crystal; symmetry; case; functional; remark; result
TlCu2InCl6; R-3, #148; external pressure of 2 GPa; DFT-r2SCAN; without LO-TO splitting; highest Γ-point phonon frequency 301 1/cm
CaIrZn; Imma, #74; -; DFT-PBEsol; -; volume per atom 17.5 Å^3/atom